First-principles data

Within r2SCAN meta-GGA, the ZnNi4(10-11) surface in #166 (4.3 Å slab) is found to have a density of states within about 0.2 eV of the Fermi level of 0.999 states/eV per atom, a spin polarisation near the Fermi level of -64.28 % and a largest spin moment on one atom of 0.934 μB. the NiRhTi2Sb2(11-20) surface in #160 (8.4 Å slab) was studied in HSE06 hybrid DFT (remark: doubtful), where its computed smallest direct gap equals 0.428 eV. Hg2MgTe3 in #44 was studied in HSEsol, where its computed band gap equals 0.84 eV. Al3Ir in #194 was studied in HSE06 hybrid DFT, where its density of states within about 0.4 eV of the Fermi level equals 0.173 states/eV per atom. Within PET-MAD-S 1.6 (machine-learned potential), MoCu7Au8 in #139 (intermediate defect pair) is found to have an interaction energy of the pair (negative for attraction) of -1.293 eV. Within HISS, the Al2GaP3(110) surface in #20 (10.4 Å slab) is found to have a computed band gap of 1.71 eV. Substitutional thallium on the mercury site in Hg2Cd3S3Se2 in #5 (1 out of 6) was studied in r2SCAN meta-GGA, where its substitution energy equals 0.40 eV. Within DFT-LDA, neutral carbon in an interstitial position in Cu7Ag in #65 (copper-rich, 32 atoms/cell) (remark: doubtful: it includes the strain energy of another functional's geometry) is found to have a formation energy of 2.22 eV. Within DFT-LDA, Sn2ScLa9 in #123 is found to have a density of states within about 0.4 eV of the Fermi level of 1.283 states/eV per atom. Within DFT (PBEsol), the GaCu2AsSe4(100) surface in #121 (5.7 Å slab) is found to have a surface energy of 0.54 J/m². Within DFT (PBEsol), Ti substituting for Nb (6-fold site) in Nb3B2 in P4/mbm (1 in 18) is found to have a substitution energy of 0.14 eV. LaGa2SiGe in P3m1 was studied in WC, where its density of states within about 0.4 eV of the Fermi level equals 0.354 states/eV per atom. Substitutional tungsten on the bismuth site in Bi2Pd3S2 in #199 (1 out of 8) was studied in DFT (PBEsol), where its substitution energy equals 3.55 eV. Within MACE-MPA-0 (machine-learned potential), AgLiCs2Br2Cl2 in #25 is found to have a volume of 34.3 Å³ per atom. Sn2Si5 in #12 was studied in HISS, where its computed smallest direct gap equals 0.986 eV. the ZnLi4N2(11-20) surface in #166 (3.6 Å slab) was studied in HSEsol, where its computed band gap equals 1.73 eV. Within DFT (PBEsol), the (0001) surface of Sc2Te3 in R-3c (6.6 Å film) is found to have a surface energy of 0.79 J/m². Within HISS, the Ga2Co2Sr(100) surface in #139 (4.1 Å slab) is found to have a density of states within about 0.2 eV of the Fermi level of 0.407 states/eV per atom and a largest spin moment on one atom of 1.996 μB. A neutral Sb-on-Br antisite in La5Sb3Br in P63/mcm (36-atom cell) was studied in r2SCAN meta-GGA, where its mean outward shift of the defect site's first shell of neighbours equals -0.009 Å and its largest shift of a host atom equals 0.101 Å. Within r2SCAN meta-GGA, the Rh4Ru(001) surface in #87 (7.5 Å slab) is found to have a work function of 5.10 eV. Within DFT (PBEsol), BeCsCl3 in #12 is found to have a mean electron effective mass of 0.40 electron masses. Mg2Mo4NiRh5 in I4/mmm was studied in MACE-MPA-0 (machine-learned potential), where its volume equals 14.8 Å³ per atom. Within r2SCAN meta-GGA, a neutral vacant platinum site in Bi6AuPt in #12 (32-atom simulation cell) is found to have a density of states within about 0.4 eV of the Fermi level of 0.458 states/eV per atom. Within DFT (PBEsol), a neutral native carbon interstitial in Y8CP3Se3 in #166 (30-atom simulation cell) is found to have a density of states within about 0.4 eV of the Fermi level of 0.425 states/eV per atom.